Calculated properties

Task: estimate the DFT (PBEsol) result for the band of the bend of OH bonded to Si (the highest in wavenumber of 3 such; one mode per cell) at the reacting site before the step O-H* + (O)2Hf(C5H5)(NMe2)* → (O)3Hf(C5H5)* + HNMe2 (earlier: HfCp(NMe2)3 binds at O-H and loses NMe2 as HNMe2, then the grafted group loses NMe2 as HNMe2 to another O-H) on amorphous SiO$_2$ slab bearing 4.1 OH per square nanometer of surface (cell area 1.5 nm²) (remark: such values missed their lab check in r2SCAN+rVV10; one small patch, and a learned potential made the glass).
Answer: harmonic frequency ω 1171 cm^-1

Q: What does r²SCAN+rVV10 give for the band of the O-H stretch of OH bonded to Si (one mode per cell) at the reacting site after the step O-H* + O-MoO2Cl* → (O)2MoO2* + HCl (earlier: MoO2Cl2 binds at O-H and loses Cl as HCl) on (OH + H)/Si(100)-(2×1) with one pair on every dimer and all pairs oriented alike along the row (cell area 1.2 nm²) (remark: the product may have lower forms)?
A: The harmonic frequency ω is 3797 cm^-1, the fundamental frequency in the Morse oscillator model is 3609 cm^-1 and the harmonic frequency of the deuterated isotopologue (D replacing H) is 2765 cm^-1.